Calculated properties

Formula	Symmetry	System	Functional	Remark	Result
As2Te2S	R-3m, rhombohedral	neutral As vacancy (VAs)	r2SCAN+rVV10	-	ΔM_tot per vacancy 0.00 μB
(010) M-ErTaO4 surface	-	-	r²SCAN	4f levels left out	ionisation energy 8.00 eV
(001) Nb3Mo7 surface	C2/m, monoclinic	-	r2SCAN+rVV10	-	surface energy 3.45 J m-2
InAlSe3	P61, hexagonal	-	HSE06	-	computed E_g (direct) 2.70 eV; computed band gap in the presence of spin-orbit coupling 2.54 eV
AgHg2GaSe4	I-42m	-	HSE06	-	cell volume per atom 27.2 Å³/atom
NbSe2Cl2	P-1	-	evGW0	-	computed band gap 2.34 eV
CuZn2GaS4	I-42m	-	HSE06 with spin-orbit coupling where it matters, averaged at 300 K, over all directions	-	direction-averaged hole mass from HSE06 0.95 m₀
Zr3GaN	Cmcm	neutral N vacancy	r²SCAN	-	ΔM_tot per vacancy 0.00 μB
PbDy4Te3	Cmmm, orthorhombic	-	r²SCAN	-	shear modulus μ 36 GPa; Young's modulus E 91 GPa
Ni8Sn7Si(BO3)16	R-3	-	r2SCAN+U	-	bulk modulus 178 GPa
Rb24La7WSb16O48	Cm	-	r²SCAN	-	mass per unit volume 4.83 g/cm^3; formation energy with respect to competing phases 45 meV atom⁻¹; cohesive energy 4.47 eV/atom
LiTlHPO3	C2, monoclinic	-	r2SCAN+rVV10	-	shear modulus μ 11 GPa; Young's modulus E 30 GPa
LaMn2Si2	I4/mmm, tetragonal	-	r²SCAN	-	E_form of the lowest-energy stoichiometric antisite pair 2.30 eV
Y4GeS3	R-3m, rhombohedral	-	r2SCAN+rVV10	-	ΔH_f -2.01 eV/atom
AgVP2Se6	P1, triclinic	-	r2SCAN+U+rVV10	-	shear modulus μ 16 GPa; Young's modulus E 41 GPa
melilite-type La2Be2GeO7	-	-	HSE06	-	computed band gap 5.95 eV